DFT results

| Compound | Case | Functional | Remark | Separation between the attacked Ge and the departing Ge [Å] | Distance between the attacked Ge and the N of the molecule [Å] | N–H distance (N from the molecule, H the transferred atom) [Å] | Separation between the departing germanium and the hydrogen being transferred [Å] |
|---|---|---|---|---|---|---|---|
| amorphous GeSe | reaction Ge-Ge + NH3 → Ge-NH2 + H-Ge of one molecule with one Ge-Ge bond, at one 2.64 Å bond picked as typical, with the attacked Ge bonded to 2 Se and 1 Ge, and the leaving Ge to 2 Se and 2 Ge at angles of 109°, 111° and 131° to the bond, with the molecule beside it, before it reacts | r2SCAN+rVV10 | a learned potential made the glass | 2.56 | 2.05 | 1.02 | 3.23 |